{"formula": "Rh₂AgZn₃ intermetallic", "sg": "P4/mmm, No. 123", "case": "(110) slab, 8.6 Å film", "xc": "hybrid DFT (HSE06)", "remark": "doubtful: it includes the strain energy of another functional's geometry", "surface formation energy [J/m^2]": 1.49}
{"formula": "OsGa2", "sg": "Fddd", "case": "Al substituting for Ga, 1 in 24", "xc": "DFT-PBEsol", "substitutional energy [eV]": -0.54}
{"formula": "TaW4", "sg": "I4/m", "case": "neutral W-on-Ta antisite, 25-atom cell", "xc": "HSE12", "electronic density of states near the Fermi level (within about 0.4 eV) [states/eV per atom]": 0.258}
{"formula": "NbMnIrAl intermetallic", "sg": "F4̄3m, No. 216", "xc": "DFT (r2SCAN)", "incompressibility [GPa]": 242}